We ran r²SCAN ΔSCF on HSE06 geometries on an O atom (bonded to 3 Al at 1.81 to 1.95 Å; 2.0 Å from the defect's centre; 3.0 Å into the amorphous Al2O3 from the interface) at an O vacancy (charge +2; 3.7 Å into the amorphous Al2O3 from the interface) in a stack of non-crystalline Al$_{2}$O$_{3}$ layer over a non-crystalline SiO$_{2}$ underlayer (remark: atoms' shifts narrowly missed their lab check; one small model of the interface; includes a wider rearrangement of the stack) and found that its ΔE$_{B}$(O 1s) relative to the same atom in the defect-free system is 1.38 eV. We ran PBEsol ΔSCF on r²SCAN+rVV10 geometries on an O atom (in C2H4O; bonded to C, and to Si of the surface) of reacted MeCHO (turned into C3H7O (with CH3 from the slab, on Si)) on amorphous SiO2 with 2.1 OSiMe3 and 2.1 OH per nm² (coverage 0.69 per nm²) (remark: not checked against measurements; one small patch, and a learned potential made the glass; the surface is metastable, as it has a lower form; other products may be lower) and found that its core-level O 1s binding-energy shift (relative to O bonded to C in gaseous MeCHO) is -1.93 eV.